Computed values

intermetallic RbAg2Au3 (Cmmm); r2SCAN; resistivity ρ at 300 K: 12 micro-ohm cm
MgCu2Ge (Cmcm); PBEsol; resistivity ρ at 300 K: 11 micro-ohm cm
Sc4Mo5C9 (scandium molybdenum carbide) (P-6m2); r2SCAN; resistivity ρ at 300 K: 98 micro-ohm cm
Ti2NbB6 (P6/mmm); r2SCAN; resistivity ρ at 300 K: 6 micro-ohm cm